Calculated properties

LDA run on molybdenum sulfide (MoS2), freestanding sheet, in-plane strain: +2.4%, biaxial finished: mean electron mass = 0.39 electron masses
revTPSS run on Zn3Pt3Si2 (space group Pmmm), at 8 GPa (remark: doubtful: the k-mesh, or the interpolation on it, may be too coarse) finished: density of states within about 0.2 eV of the Fermi level = 0.268 states/eV per atom
SevenNet-l3i5 (machine-learned potential) run on magnesium cadmium zinc oxide (MgCd2ZnO4) (space group P3m1) finished: lowest optical phonon at the zone centre (negative if imaginary) = 44.50 cm⁻¹
PET-OMAD-S (machine-learned potential) run on ZrWO4F2 (space group Pmmm) finished: volume = 15.8 Å³ per atom
LDA run on aluminum bismuth selenide (Al2BiSe4) (space group P4/nnc) finished: mean electron mass = 0.41 electron masses
PBEsol run on cadmium iron bromide (CdFeBr4), freestanding sheet finished: net moment = 0.67 μB per atom
LDA run on Fe2Pt3Co3 (space group P4mm), +2.4% biaxial strain in the (001) plane finished: net moment = 1.42 μB per atom
SevenNet-l3i5 (machine-learned potential) run on ZnSiAsSb (space group R3m), +1% isotropic strain within the (0001) plane finished: volume = 25.4 Å³ per atom
LDA run on ScGe2GaTe5 (space group P3m1) finished: volume = 26.0 Å³ per atom
PBEsol run on zinc-blende AlP (space group F-43m), +2% biaxial strain in the (111) plane (remark: without LO-TO splitting) finished: top optical phonon = 425 cm⁻¹ [experiment: unstrained AlP (F-43m): zone-centre TO phonon = 54.6 meV (300 K)]
PET-OMat-S (machine-learned potential) run on hexagonal close-packed Y, under uniaxial strain of -0.75% in the [11-20] direction finished: energy relative to the unstrained cell = 0.225 meV/atom, uniaxial stress, positive in tension = -0.316 GPa
PBEsol run on In2GaSb2As (space group Imm2) (remark: doubtful) finished: elastic Debye temperature = 220.0 K